Calculated properties

Task: estimate the PBEsol result for a 6-atom Sn cluster on the bare RuO2(110) surface (lowest-energy structure found, unreacted with the surface) (remark: the same calculation in r2SCAN+rVV10 missed its lab check; a larger cell may hold a lower, longer shape; the slab's magnetism may be an artefact; the flat form isn't level).
Answer: average adatom–adatom binding energy per atom of the cluster, isolated-adatom reference (positive = attractive) -0.07 eV, energy required to detach a single atom from the cluster onto the bare surface as an isolated adatom -0.35 eV, fragmentation energy, N → 4 + 2 atoms, both fragments adsorbed -0.33 eV and fragmentation energy, N → 3 + 3 atoms, both fragments adsorbed -0.20 eV